crystal, space group, method, G [GPa], Young modulus [GPa]
LiYMg6, P-43m, r²SCAN, 13, 36
Ni5GaAs, No. 123, r²SCAN, 85, 222
TiNi6Pt4ZnAl8, No. 139, GGA-PBEsol, 77, 204
MnGa14SiAs16, No. 8, r²SCAN, 45, 111
Nb4Ge3, No. 220, GGA-PBEsol, 81, 211
YBi11W4Te4O42, P1, r2SCAN+U, 56, 139
TiGeSe, No. 129, r2SCAN+rVV10, 80, 196
ZrAlSi, No. 63, r²SCAN, 75, 185
K4Zn4H6Te3, No. 36, r2SCAN+rVV10, 13, 33
La10Cu7O22, No. 65, r2SCAN+U+rVV10, 66, 171
V5Ge3, No. 193, r²SCAN, 89, 216
Ba2ZnWO6, Fm-3m, r²SCAN, 62, 162
YHI2, No. 194, r2SCAN+rVV10, 16, 40
thorium monosilicide (ThSi), No. 63, r2SCAN+rVV10, 52, 132
2H-niobium diselenide, -, r2SCAN+rVV10, 25, 63
Rb2TcO4, No. 139, r²SCAN, 32, 82
Nb8Co7Ge8, No. 216, r²SCAN, 102, 258
Na8La10N2S17, Cm, r²SCAN, 27, 67
Mg2Ir3Te6, No. 162, GGA-PBEsol, 35, 89
Sc6WO12, No. 148, r2SCAN+rVV10, 84, 220
ordered LiIn0.5Ga0.5Te2, No. 82, r2SCAN+rVV10, 13, 34
phospham (PN2H), No. 19, r²SCAN, 62, 143
BaTa16Re6Sb4, No. 123, r2SCAN+rVV10, 63, 166
Sr5La2Pd17, No. 164, r²SCAN, 36, 96